Simulation summary

crystal & symmetry & method & average electron effective mass [m0] \\
\hline
FeNpTiO6 & P42nm & r²SCAN+U & 5.40 \\
Li$_3$Ni$_3$IO$_8$ & R$\bar{3}$m, rhombohedral & r²SCAN+U & 0.71 \\
K$_3$PaV$_2$O$_8$ & C2/m, monoclinic & r²SCAN & 3.70 \\
Li$_8$NpS$_6$ & R$\bar{3}$, rhombohedral & r²SCAN & 5.40 \\
C$_{18}$H$_{12}$O$_{14}$Y$_2$ & P$\bar{1}$, triclinic & r²SCAN+rVV10 & 3.70 \\
hexagonal Cs$_2$NaGaF$_6$ & - & r²SCAN & 0.51 \\
CuCoSiS$_4$ & Imma, orthorhombic & r²SCAN & 0.78 \\
Ba$_2$Hf$_3$S$_8$ & C2/m, monoclinic & r²SCAN+rVV10 & 0.85 \\
C$_{12}$H$_{12}$N$_4$NiO$_4$ & Fddd, orthorhombic & r²SCAN+rVV10 & 6.90 \\
lanthanum diphosphide (LaP$_2$) & P2$_1$/c, monoclinic & r²SCAN & 0.40 \\
C$_{16}$H$_{11}$NOS$_2$ & P$\bar{1}$, triclinic & r²SCAN+rVV10 & 13.00 \\
K$_3$BaCu$_7$S$_6$ & C2/m, monoclinic & r²SCAN & 0.44 \\